Formula	Space group	System	Theory	Remark	Result
amorphous SiBCN with 8% H (modelled as Si28B24N54C8H10)	-	reaction Si-N + HF → Si-F + H-N of one molecule with one Si-N bond, at one 1.86 Å bond picked for a low transition state, with the attacked Si bonded to 3 N and 1 C, and the leaving N to 3 Si at angles of 107° and 119° to the bond	PBE0-D3(BJ) on r2SCAN+rVV10 geometries	the glass is a bond-switching model; this glass's gap and easiest reactions may be those of defects	calculated gap of the cell at Γ (before the molecule comes) 4.30 eV; calculated gap of the cell at Γ (with the molecule beside it, before it reacts) 4.35 eV
ion-pair production in the gas phase (e + WOCl4(C2H4) → WCl4(C2H4)⁺ + O⁻ + e)	-	-	B2GP-PLYP-D3(BJ)//ωB97X-D3(BJ)	not checked against measurements	thermochemical threshold energy at 0 K 12.58 eV
β-phase Si3N4(0001) with 6.0 nm⁻² OH and 6.0 nm⁻² NH, with 6.0 nm⁻² OH exchanged for Cl	-	lateral cell area of 1.50 nm²	rev-vdW-DF2//r2SCAN+rVV10	the starting surface has a lower form	shift of the vacuum level from the unmodified surface (against the potential deep in the slab) -0.15 eV
gas-phase dissociative ionization e⁻ + NsBu2 → CH3CH2CH(CH3)NC(CH3)CH2CH3⁺ + H + 2 e⁻	-	parent molecule: di-sec-butylaminyl radical	CCSD(T)//ωB97X-D3(BJ)	not checked against measurements	thermochemical threshold energy at 0 K 9.30 eV
amorphous oxide with a metal composition of In:Ga:Zn = 1:1:4	-	O atom (bonded to 1 In, 1 Ga and 2 Zn; 3.96 Å from the defect) at interstitial H (charge -1; as a hydroxyl; nearest metals Zn at 2.4 Å, Zn at 2.4 Å, Ga at 3.1 Å, In at 3.4 Å and Ga at 3.4 Å)	DFT-r2SCAN	not checked against measurements; a learned potential made the glass; metals trap two of the electrons, and in HSE06 such forms are almost never as stable as charge +1; without the cell's charged background, about 0.2 eV higher per unit of positive charge; with the core hole its sign may differ	initial-state O 1s binding-energy shift (relative to its element's mean in the defect-free film) 0.80 eV; initial-state O 1s binding-energy shift (relative to the same atom without the defect) 0.06 eV
wurtzite zinc monoxide	P63mc, no. 186	nitrogen replacing oxygen (N_O), defects of charge -1 at 1 × 10²⁰ cm⁻³, no scattering by free electrons or holes	HSE06 (partly with r2SCAN force constants) + T-matrix and Boltzmann transport	the same calculation in r2SCAN missed its lab check on dopants that give free carriers; the defect's scattering is probably a little low	mean phonon-defect scattering rate (1.5 THz) 0.23 ns⁻¹; mean phonon-defect scattering rate (2 THz) 0.65 ns⁻¹; mean phonon-defect scattering rate (3 THz) 9.7 ns⁻¹; mean phonon-defect scattering rate (4 THz) 8.8 ns⁻¹
polar orthorhombic (Pca21) Hf0.5Zr0.5O2 with Ge on 6.25% of the cation sites	-	(001)-oriented film at -2% biaxial strain, single Hf15Zr15Ge2O64 special quasirandom structure	DFT (LDA)	not checked against measurements	lattice constant a 5.110 Å; lattice constant b 4.877 Å; lattice constant c 5.072 Å
the reaction SiN* → N* + Si* on Co/Si-terminated CoSi(100)	-	-	RPBE//rev-vdW-DF2	the saddle has no imaginary mode on a rigid slab	activation barrier from the adsorbed reactant 1.03 eV